Crystal & Space group & System & Theory & Remark & Result \\
\hline
gas-phase reaction Al(CH3CH(CH2)CH3)3 → Al(CH3CH(CH2)CH3)2 + CH3CH(CH2)CH3 & - & - & a collision-limit estimate on r²SCAN-D4//PBE0-D3(BJ) with Lindemann falloff & not checked against measurements & log10 of an upper bound on the rate constant in s⁻¹ (300 °C, in 100 Pa of N2) -6.0 \\
MoOF* on N-precovered Mo(110), 7.1 N nm⁻² & - & 1.12 nm² cell & r²SCAN+rVV10//rev-vdW-DF2 & the same calculation in rev-vdW-DF2 missed its lab check on clean surfaces; the layer rearranges into a higher form than its reference, and a lower one may exist & adsorption energy (negative if bound) -4.98 eV; change in adsorption energy from the clean surface (positive if weaker) 0.59 eV \\
amorphous InGaZnO4 & - & O atom (bonded to 2 In and 1 Ga; 2.94 Å from the defect) at an O vacancy holding one H (charge -1; as H on metal; the missing O was bonded to 2 In and 1 Ga; nearest metals Ga at 2.1 Å, Ga at 2.3 Å, In at 2.6 Å, In at 2.8 Å and In at 3.5 Å) & r2SCAN & not checked against measurements; a learned potential made the glass; it may ionize in a larger cell; metals trap two of the electrons, and in HSE06 such forms are almost never as stable as charge +1; without the cell's charged background, about 0.2 eV higher per unit of positive charge; with the core hole its sign may differ & initial-state O 1s binding-energy shift (relative to its element's mean in the defect-free film) -0.42 eV; initial-state O 1s binding-energy shift (relative to the same atom without the defect) -0.40 eV \\
hydroxylated α-cristobalite SiO$_2$(101) with 4.9 single silanols per nm² & - & reaction O-H* + SiH3(NiPr2) → O-SiH3* + HNiPr2 (first ligand exchange), 1.63 nm² cell & transition-state theory on r²SCAN+rVV10 & this method missed its lab check on barriers & log10 of the rate constant of crossing the barrier in s⁻¹ (from the adsorbed state, 100 °C) 6.7; log10 of the rate constant of crossing the barrier in s⁻¹ (from the adsorbed state, 200 °C) 7.8; log10 of the rate constant of crossing the barrier in s⁻¹ (from the adsorbed state, 300 °C) 8.6; log10 of the rate constant of crossing the barrier in s⁻¹ (from the adsorbed state, 400 °C) 9.1 \\
polar orthorhombic (Pca21) Hf$_{0.5}$Zr$_{0.5}$O$_2$ with Y on 6.25% of the cation sites and compensating vacancies on 1.56% of the O sites & - & (111) film at -3% biaxial strain, one quasi-random Hf15Zr15Y2O63 cell & r²SCAN+rVV10 & not checked against measurements & lattice constant a 5.187 Å; lattice constant b 5.010 Å; lattice constant c 5.060 Å \\
wurtzite BeO & P63mc & As on O's site, charge -1, no free-carrier scattering, 1e20 defects/cm³, averaged over directions & HSE06 (partly with r²SCAN force constants) + T-matrix and Boltzmann transport & the same calculation in r2SCAN missed its lab check on dopants that give free carriers; the defect's scattering is probably a little low; the change in the bonds probably reaches beyond the atoms calculated & lattice thermal conductivity at 300 K (free paths limited by boundaries to 20 nm) 40.2 W/(m K); lattice thermal conductivity at 300 K (free paths limited by boundaries to 100 nm) 77.0 W/(m K); lattice thermal conductivity at 300 K (free paths limited by boundaries to 1000 nm) 111 W/(m K) \\
cubic Ga1 N1 & #216 & extrinsic stacking fault (ESF) on (111) & HSE06 on r²SCAN geometries & - & step in an electron's potential energy across the fault (going towards the cation face) 0.192 eV \\
gas-phase reaction AsH2Me → AsH2 + Me & - & - & a collision-limit estimate on ωB97M(2)//PBE0-D3(BJ) & not checked against measurements & log10 of an upper bound on the high-pressure rate constant in s⁻¹ (200 °C) -11.9; log10 of an upper bound on the high-pressure rate constant in s⁻¹ (300 °C) -6.7; log10 of an upper bound on the high-pressure rate constant in s⁻¹ (400 °C) -3.1 \\
Be-substituted rocksalt MgO (4 Be_Mg per 16-f.u. cell) & - & one quasi-random cell, (111) film at +2% biaxial strain, space group P1, pseudocubic axes a ≤ b ≤ c & LDA & not checked against measurements; for one orientation of the dopants & lattice constant a 4.160 Å; lattice constant b 4.167 Å; lattice constant c 4.186 Å; volume per formula unit 18.11 Å³; largest deviation of a cell angle from 90° 2.4 degrees \\
tetragonal Mo2 N1 & #141 & random distribution of molybdenum vacancies, 12.0 per 100 lattice sites, or 18% of the Mo sites & PBEsol & the perfect host distorts too; even the perfect host changes shape in PBEsol, so it may not keep this structure & density 8.32 g/cm³; volume change from the perfect crystal with as many sites (uncertain by 0.5 points or more) -4.0 % \\
a free-standing (001) film of 5 cation layers cut from α-PbO2-type (Pbcn) SnO2 & - & indexed on a 4.7 × 5.7 × 5.2 Å cell, bare & one-shot HSE06 on r²SCAN+rVV10 orbitals and geometries & not checked against measurements; the k-mesh can miss a band edge & ionisation energy (mean of both faces) 8.39 eV \\
H$_3$O⁺-assisted cleavage of the W–O bond by HF in water for the WO$_2$(OH)-OWO$_2$OH cluster model of WO$_3$ & - & 3 further explicit waters, etchant at 1 mol/L, its parts already together, a path on which the metal first binds the new group & LC-ωPBE-D3(BJ)/SMD//B3LYP-D4 & this method missed its lab check; includes the metal's uptake of water; the metal may hold too few waters; forms with a further bridge, which can be much lower, were left out & Gibbs energy of the product complex relative to the separated reactants (25 °C) -34.8 kJ/mol \\
corundum (Al$_2$O$_3$) & - & Si–H defect pair (Si$_\text{Al}$–H$_\text{i}$), charge -1, spin 1/2, about C3 symmetry, nucleus: Al with 6 O at 1.78 to 1.99 Å, 3.94 Å from the atom with the most spin, mean of 3 alike & HSE06 & the isotropic part lacks core polarization & principal ²⁷Al hyperfine value (smallest in size) 4.49 MHz; principal ²⁷Al hyperfine value (middle in size) 5.08 MHz; principal ²⁷Al hyperfine value (largest in size) 6.28 MHz \\
gaseous SiCl3(acac)⁻ & - & doublet, anion of: (acetylacetonato)trichlorosilane & ωB97X-D3(BJ) & - & Hirshfeld spin population on the acetylacetonato ligand 0.97 \\
phosphosilicate glass (P/Si molar ratio 0.125, simulated as Si$_{32}$P$_4$O$_{74}$) & - & reaction P-O + NH3 → P-NH2 + H-O of one molecule with one P-O bond, at one 1.57 Å bond picked as typical, with the attacked P bonded to 4 O, and the leaving O to 1 P and 1 Si at an angle of 134° to the bond & r²SCAN+rVV10 & not checked against measurements; the glass is a bond-switching model & energy of the molecule beside the bond before it reacts (relative to the free gas and the empty glass) -0.45 eV \\
gas-phase reaction ZnH(NMe2) → Zn(NMe2) + H & - & - & a collision-limit estimate on PBE0-D3(BJ) & not checked against measurements & log10 of an upper bound on the high-pressure rate constant in s⁻¹ (200 °C) -19.1; log10 of an upper bound on the high-pressure rate constant in s⁻¹ (300 °C) -12.8; log10 of an upper bound on the high-pressure rate constant in s⁻¹ (400 °C) -8.4 \\
cubic Ir & #225 & Hf dissolved & r2SCAN & this method missed its lab check on differences between solutes & equilibrium activation energy of diffusion by vacancies, from its most stable site 4.17 eV \\
C dangling bond back-bonded to three Si atoms near the interface of SiO$_2$ on the polar (0001) and (000-1) faces of 4H-SiC & - & 1.0 Å into the 4H-SiC from interface 2, the C face, (000-1), of 4H-SiC against SiO2 & HSE06 & one site in one model; one charge is only metastable; this method failed its lab check & vertical level above valence band of 4H-SiC (charge +1 to 0) 0.24 eV; relaxation energy after the vertical transition (charge +1 to 0) 0.43 eV; mass-weighted displacement ΔQ between the charge states (+1/0) 1.0 amu^½ Å \\
gas-phase dissociative ionization e⁻ + ZnMe2(NCMe) → ZnMe(NCMe)⁺ + CH3 + 2 e⁻ & - & NCMe: acetonitrile & PBE0-D3(BJ)//ωB97X-D3(BJ) & not checked against measurements & thermochemical threshold energy at 0 K 7.82 eV \\
Ga1 Sb1 & - & interstitial O (O$_\text{i}$), in the lowest form on its migration path & PBEsol & not checked against measurements & relaxation volume (charge 0) 14.8 Å³ \\
β-Si3N4(0001) with 6.0 NH2 and 6.0 NH per nm² & - & Br atom (bonded to Br, and to N of the surface; accepting an H bond from N) of intact adsorbed Br2, coverage 0.67 per nm² & PBEsol ΔSCF on r²SCAN+rVV10 geometries & its lab check passed, but had no case like this; less sure, as electrons probably drifted into a level that the hole pulls down & core-level Br 3d5/2 binding energy (from the vacuum level of the adsorbate-free surface, calibrated to one measured line) 73.76 eV \\
H-terminated Ge(100)-(2×1), one H per surface dimer atom & - & reaction Ge-H* + Ge2H6 → Ge-GeH3* + GeH4, 1.28 nm² cell, gas at 10 Pa & transition-state theory on HSE06-D3(BJ)//r²SCAN+rVV10 & r2SCAN+rVV10 missed its lab check on sticking probabilities; a lower path may exist; with estimated vibrations & log10 of the rate constant of the reaction from the adsorbed state in s⁻¹ (250 °C) -8.8 \\
polar orthorhombic (Pca21) HfO2 & - & clamped to the polar phase's (001) plane at +1% biaxial strain, in its own lowest orientation & HSE06 on r²SCAN+rVV10 geometries & not checked against measurements & calculated band gap 6.1 eV \\
clean Ru(0001) surface & - & reaction PhSH → SPh* + H* (by S-H scission; PhSH = benzenethiol), 1.01 nm² cell & r²SCAN+rVV10 & this method missed its lab check on barriers; the saddle may be that of another motion & activation barrier (from the adsorbed state) 0.26 eV; transition-state energy (relative to the separated reactants) -3.39 eV \\